When a neutral platinum-on-iron antisite (Pt_{Fe}) (next to 4 Fe and 8 Pd) in Fe₃PtPd₂ (space group Pmmm) (36-atom supercell, referenced to the pure elements) is calculated with SOGGA (remark: doubtful: it includes the strain energy of another functional's geometry), the formation energy is -0.4 eV.
When the (110) surface of Ti3MoRh2 (space group P4/mmm) (4.4 Å film) is calculated with DFT (LDA) (remark: doubtful), the density of electronic states g(E) within roughly 0.2 eV on either side of the Fermi level is 1.192 states/eV per atom.
When a 2D form of Hf₂SSe₃ (space group Pmn2₁) (1L) is calculated with r2SCAN+D3(BJ), the m_e* is 0.38 m_0.
We ran DFT-PBEsol on Hf substituting for Sc (14-fold site) in Mg4Sc3Ag (space group P4/mmm) (1 in 12) and found that its density of electronic states g(E) within roughly 0.4 eV on either side of the Fermi level is 0.833 states/eV per atom.
We ran DFT-HSE06 on a substitutional rhodium impurity at the indium site (Rh_{In}) in α-copper indium diselenide (1-in-8 replacement) (remark: doubtful: it includes the strain energy of another functional's geometry) and found that its substitution energy is 2.4 eV.
In the lab, SrBi2O6 (P-31m) shows an optical gap of 2.0 eV (diffuse reflectance). We ran DFT-PBEsol on SrBi₂O₆ (space group P3̄1m) and found that its calculated widest gap in the density of states around E_F is 1.311 eV and its calculated E_gap (HOMO-LUMO) is 1.311 eV.
We ran BLYP on the (110) surface of Mg2TaN3 (space group C2/c) (14.9 Å film) (remark: doubtful: it includes the strain energy of another functional's geometry) and found that its specific surface energy is 1.3 J m⁻².
We ran DFT-r2SCAN on a Sn₂Si₃C₄Ge(010) slab (space group Imm2) (d_slab = 3.4 Å) (remark: doubtful) and found that its density of electronic states g(E) within roughly 0.2 eV on either side of the Fermi level is 0.183 states/eV per atom.
When a neutral vacancy on the fluorine sublattice (V_{F}) (next to 1 Cr) in weberite Na₂NiCrF₇ (44-atom supercell) is calculated with DFT-PBEsol (remark: not the ground state; doubtful: the moment doesn't fit the electron count, so bands are partly filled on this k-mesh), the net μ_spin per cell is 20.82 Bohr magnetons and the largest local spin magnetic moment μ_spin is 3.021 Bohr magnetons.
We ran r2SCAN+rVV10 on a substitutional tungsten impurity at the germanium site (W_{Ge}) in cubic indium germanate (1-in-8 replacement) (remark: doubtful: it includes the strain energy of another functional's geometry) and found that its substitution energy is 0.7 eV.
We ran DFT-HSE06 on a substitutional cadmium impurity at the gallium site (Cd_{Ga}) in GaBAs₂ (space group P3m1) (1-in-9 replacement) and found that its calculated E_gap (HOMO-LUMO) is 0.000 eV.
We ran DFT-r2SCAN on a Nb₂W(001) slab (space group I4/mmm) (d_slab = 4.9 Å) (remark: doubtful) and found that its density of electronic states g(E) within roughly 0.2 eV on either side of the Fermi level is 1.002 states/eV per atom.
We ran DFT-r2SCAN on a Sc₂PdCu₂(101) slab (space group I4/mmm) (d_slab = 9.6 Å) and found that its density of electronic states g(E) within roughly 0.2 eV on either side of the Fermi level is 0.664 states/eV per atom.
We ran DFT (LDA) on a neutral Zn-on-In antisite in ZrRhZnIn (space group F-43m) (32-atom cell, from the pure elements) and found that its formation energy is 0.4 eV.
When the (10-10) surface of Ti5V7 (space group P-3m1) (8.6 Å film) is calculated with DFT-PBEsol, the vacuum work function is 4.1 eV.
When a neutral vacancy on the potassium sublattice (V_{K}) (12-fold site) in K₃BiAs₆Se₁₂ (space group P3̄) (44-atom supercell, referenced to the pure elements) is calculated with AM05 (remark: doubtful: it includes the strain energy of another functional's geometry), the formation energy is 3.4 eV.